Simulation summary

Within DFT-HSE06, H_i near the nitrided SiO2/4H-SiC(11-20) interface (on the a-SiO2 side, 2.3 Å from interface 1, bonds: 1 N at charge +1, 1 Si at charge -1) (remark: one site in one model; one charge is only metastable; its depth differs with its charge; this method missed its lab check) is found to have a (+1/0) charge transition level above the VBM of 4H-SiC of 3.98 eV, an ε(+1/0) relative to the conduction band minimum of 4H-SiC, measured downward of -0.84 eV, an Et − Ev (+1/0), a-SiO2 of 6.52 eV and an Ec − E(+1/0), amorphous SiO2 of 0.95 eV.